DFT results

compound, space group, system, theory, remark, result
alpha-Al₂O₃, -, "Auᵢ, minimum-energy configuration at every charge state", DFT-HSE06, a doubtful state; not checked against measurements, "ΔEf (q = -1, EF = E_VBM) at a hydrostatic volume change ΔV/V0 = -1.5% 643 meV; ΔEf (q = -1, EF = E_VBM) at a hydrostatic volume change ΔV/V0 = +1.5% -632 meV; ΔE_form (-2% biaxial strain, (001) plane, q = -1, EF at VBM) 1155 meV; ΔE_form (+2% biaxial strain, (001) plane, q = -1, EF at VBM) -1467 meV; change in defect formation energy at -1% strain under uniaxial stress along [100] for charge state -1, most favorable orientation, Fermi level at the VBM 142 meV; change in defect formation energy at +1% strain under uniaxial stress along [100] for charge state -1, most favorable orientation, Fermi level at the VBM -341 meV"
InP, No. 216, "ordered Si-for-P substitution (1 per 8 P sites), charge-neutral In₈P₇Si cell with F4̄3m symmetry, under [111] uniaxial tensile stress, remaining stresses zero", DFT-r2SCAN, -, transverse strain ε⊥ orthogonal to [11̄0] and the load under an applied tensile strain of 1% -0.3 %; transverse strain ε⊥ orthogonal to [11̄0] and the load under an applied tensile strain of 2.5% -0.7 %; transverse strain ε⊥ orthogonal to [11̄0] and the load under an applied tensile strain of 5% -1.3 %; transverse strain ε⊥ orthogonal to [11̄0] and the load under an applied tensile strain of 7.5% -1.8 %; transverse strain ε⊥ orthogonal to [11̄0] and the load under an applied tensile strain of 10% -2.2 %; transverse strain ε⊥ orthogonal to [11̄0] and the load under an applied tensile strain of 12.5% -2.4 %
Ga dangling bond (backed by three N) with added NH2 near the interface of HfO2 on GaN(0001), -, "0.7 Å from the HfO₂/Ga-face GaN(0001) interface (interface 1), on the GaN side", DFT-r2SCAN, one site in one model; the passivant also bonds to other atoms; its depth differs with its charge; this method missed its lab check, "relaxed N-H bond length, charge 0 1.017 Å; harmonic N-H bond-stretching frequency, q = 0 3480 cm⁻¹; anharmonic N-H stretch LVM frequency, charge state 0 3332 cm⁻¹; harmonic N–deuterium stretch wavenumber, q = 0 2543 cm⁻¹; N-D stretch frequency including anharmonicity, defect charge 0 2464 cm⁻¹"
amorphous Ga-Zn oxide (Ga:Zn = 1:5), -, "Zn atom (bonded to 4 O; 3.12 Å from the defect) at interstitial H (charge -1; as H on metal; nearest metals Zn at 1.6 Å, Ga at 2.6 Å, Zn at 2.7 Å, Zn at 3.0 Å and Ga at 3.0 Å)", HSE06 on r2SCAN geometries, such values missed their lab check; a learned potential made the glass; usually not the lowest form at this charge; includes a lasting rearrangement of the glass, QCC C_Q for Zn-67 20.8 MHz
rhombohedral LaAlO₃, No. 167, "Pb_Al, Δμi = 0 for all elements, relative to the elemental phases", r2SCAN with HSE06 band edges, not checked against measurements, formation energy ΔEf with the Fermi level at the center of the bandgap 8.89 eV; thermodynamically stable charge state at EF = E_VBM + Eg/2 1 e
W replacing Ni at a (011) twin boundary in NiSi (MnP-type), -, solute coverage 3.01 atoms/nm², r2SCAN + Landauer transport, this method missed its lab check on pure metals' clean boundaries; may not be converged, ΔRA relative to the clean boundary 0.43 fΩ m²; RA 2.26 fΩ m²; mean electron reflectance 56.1 %; Landauer conductance divided by cross-sectional area 0.2476 ×10¹⁵ S/m²
(101) surface of α-cristobalite SiO₂ with 4.9 Q³ silanols/nm², -, "band of the rock of CH3 bonded to C (mixed with the C-C stretch of CH3 bonded to C; the 3rd highest in wavenumber of 3 such; 2 modes per cell) at the reacting site after the step O-SiMe3* + AlMe2(OiPr) → O-AlMe(OiPr)* + SiMe4 (earlier: SiMe3(NMe2) binds at O-H and loses NMe2 as HNMe2), lateral cell size 1.6 nm²", DFT-PBEsol, such values missed their lab check in r2SCAN+rVV10; the product may have lower forms, intensity-weighted average harmonic wavenumber 892 cm⁻¹
perovskite CaTiO3 with 1 Nd for Ca and 1 Al for Ti in 8 formula units, -, "one quasi-random cell, stress-free, space group P1", DFT (LDA), not checked against measurements; 4f levels left out, calculated bandgap energy 2.39 eV
baddeleyite-type HfO₂, -, "Ir_Hf, charge -2, spin 1/2, about C1 symmetry, nucleus: Hf with 7 O at 2.04 to 2.30 Å, 3.59 Å from the atom with the most spin", r2SCAN on HSE06 geometries, hardly checked against measurements for such a metal; this charge is never the stable one; the isotropic part lacks core polarization, isotropic hyperfine coupling constant of ¹⁷⁷Hf 19.7 MHz; ¹⁷⁷Hf dipolar HFC A_dip (A∥ = A_iso + 2A_dip) 1.32 MHz
bare wurtzite ZnO(10-10), -, "Sn atom (in C6H18N3Sn; bonded to 3 N, and to 2 O of the surface) of the adsorbed product of the step Sn(NMe2)4 → Sn(NMe2)3* + NMe2*, coverage 0.75 per nm²", r2SCAN+rVV10, the product may have lower forms, min. Sn-N bond distance 2.05 Å; largest bonded Sn–N distance 2.21 Å; tin–oxygen bond distance to the surface 2.09 Å; vertical position with respect to the top non-H surface atom prior to adsorption 1.6 Å
bare β-Si3N4(0001), -, "F atom (bonded to C, and to Si of the surface) of intact adsorbed CHF3, coverage 0.67 per nm²", PBEsol ΔSCF on r2SCAN+rVV10 geometries, "its lab check passed, but had no case like this; the surface is metastable, as it has a lower form; at best metastable, as a reacted form is lower; less sure, as electrons probably drifted into a level that the hole pulls down", binding energy Eb of the fluorine 1s level with respect to the vacuum level of the surface without adsorbates (calibrated to one measured line) 693.90 eV
reaction HCOOH* → HCO* + OH* on Ir(111) precovered with 2.5 Me-amd per nm², -, "1.61 nm² cell, Me-amd: N,N'-dimethylacetamidinate", optB88-vdW//rev-vdW-DF2, the same calculation in rev-vdW-DF2 missed its lab check on clean surfaces' barriers; any barrier to entering the layer is left out, ETS relative to the gas-phase reactant -0.49 eV